Simulation summary

Nb$_{3}$TaN$_{4}$ (No. 166), at 8 gigapascals
functional: PBE
volume: 10.5 Å³ per atom